| crystal | symmetry | system | functional | remark | result |
|---|---|---|---|---|---|
| IrCoLaGe2 | I-4m2, No. 119 | (100)-oriented surface, 6.1 Å film | HSE06 hybrid DFT | - | density of electronic states g(E) within roughly 0.2 eV on either side of the Fermi level 0.348 states/eV per atom |
| RuCaBN | P4/nmm, No. 129 | (100)-oriented surface, 7.1 Å film | HSEsol | - | density of electronic states g(E) within roughly 0.2 eV on either side of the Fermi level 0.319 states/eV per atom |
| Sc3Ga | P63/mmc | (0001) surface, 9.8 Å film | vdW-DF | - | density of electronic states g(E) within roughly 0.2 eV on either side of the Fermi level 1.579 states/eV per atom |
| Au3LaGe | Cm, No. 8 | (010)-oriented surface, 9.7 Å film | r2SCAN meta-GGA | - | density of electronic states g(E) within roughly 0.2 eV on either side of the Fermi level 0.365 states/eV per atom |
| Ta3W | R-3m | (0001) surface, 5.6 Å film | TM | - | density of electronic states g(E) within roughly 0.2 eV on either side of the Fermi level 1.039 states/eV per atom |
| Ta2W2Mo | R-3m | - | WC | - | density of electronic states g(E) within roughly 0.2 eV on either side of the Fermi level 0.515 states/eV per atom |
| PtZr2Ge | P21/m, No. 11 | (010)-oriented surface, 3.9 Å film | DFT-LDA | - | density of electronic states g(E) within roughly 0.2 eV on either side of the Fermi level 1.129 states/eV per atom |
| Mg2Rh2Zn | P4/mbm | (101) surface, 13.2 Å film | BEEF-vdW | doubtful | density of electronic states g(E) within roughly 0.2 eV on either side of the Fermi level 0.508 states/eV per atom |
| Al | R-3m, No. 166 | - | DFT-LDA | - | density of electronic states g(E) within roughly 0.2 eV on either side of the Fermi level 0.410 states/eV per atom; mean carrier speed at the Fermi energy 12.51 10⁵ m/s |
| In2Hf5 | - | slab model of the (100) surface, about 13 Å thick ({211} on the underlying cubic axes), with Nb for the outermost Hf | DFT (PBEsol) | - | density of electronic states g(E) within roughly 0.2 eV on either side of the Fermi level 0.955 states/eV per atom |
| SnAgMg | I4/mmm, No. 139 | (110)-oriented surface, 9.0 Å film | N12 | - | density of electronic states g(E) within roughly 0.2 eV on either side of the Fermi level 0.297 states/eV per atom |
| La2CaAs2 | P4/mbm, No. 127 | - | r2SCAN-L | - | density of electronic states g(E) within roughly 0.2 eV on either side of the Fermi level 0.378 states/eV per atom |
| Ta3As | I-4, No. 82 | (110)-oriented surface, 14.5 Å film | HSE06 hybrid DFT | - | density of electronic states g(E) within roughly 0.2 eV on either side of the Fermi level 0.485 states/eV per atom |
| Au2ScMg | Fm-3m, No. 225 | (110)-oriented surface, 11.7 Å film | HSE06 hybrid DFT | doubtful | density of electronic states g(E) within roughly 0.2 eV on either side of the Fermi level 0.433 states/eV per atom |
| Ga2ZnY3 | P-3m1, No. 164 | (10-10)-oriented surface, 12.9 Å film | MS-B86bl | - | density of electronic states g(E) within roughly 0.2 eV on either side of the Fermi level 0.700 states/eV per atom |
| NiTa2S4 | P-3m1, No. 164 | 2D sheet, 2 layers | v2-sregTM | - | density of electronic states g(E) within roughly 0.2 eV on either side of the Fermi level 0.429 states/eV per atom; spin polarisation in the vicinity of the Fermi level -5.46 %; highest spin moment of any atom 0.842 μ_B |